Calculated properties

Compound & Symmetry & Theory & Absolute value of eQV_zz/h at the ruthenium nucleus [MHz] & max. NQR freq. (Ru) [MHz] \\
\hline
Sn₆Ru₄Gd & I-42m, #121 & DFT (r2SCAN) & 59.9 & 17.9 \\